Simulation summary

Q: What does HSE03 give for LaZnPO in R-3m (-1.5% axial strain in the [11-20] direction)?
A: The computed band gap is 1.80 eV.
When unstrained LaZnPO (P4/nmm) is measured, the band gap is 1.5 eV (approximate).